crystal  space group  system  functional  lattice constant a [Å]  lattice constant c [Å]  mean distance from the doped site to its nearest neighbour [Å]  change in volume per atom [%]
Ba3CaGe2O8  P-3m1  H substituting for O (2-fold site), 1 in 16  DFT-HSE06  5.907  7.563  2.010  1.144